Simulation summary

We ran r2SCAN+rVV10 on Ca5Ge2As2 (Cmce) and found that its 4s-projected electron count per Ge site in the occupied bands is 1.6, its normalized first moment of the occupied Ge 4s projected density of states about the VBM is -8.04 eV, its 4p-projected electron count per Ge site in the occupied bands is 3.6, its normalized first moment of the occupied Ge 4p projected density of states about the VBM is -1.87 eV, its 4s-projected electron count per As site in the occupied bands is 1.8 and its normalized first moment of the occupied As 4s projected density of states about the VBM is -9.75 eV. We ran r2SCAN+U on tetragonal Sr2NiSbO6 (I4/m) and found that its 3d-projected electron count per Ni site in the occupied bands is 8.0, its normalized first moment of the occupied Ni 3d projected density of states about the VBM is -3.52 eV, its 5s-projected electron count per Sb site in the occupied bands is 0.6, its normalized first moment of the occupied Sb 5s projected density of states about the VBM is -8.20 eV, its 5p-projected electron count per Sb site in the occupied bands is 1.0 and its normalized first moment of the occupied Sb 5p projected density of states about the VBM is -4.75 eV.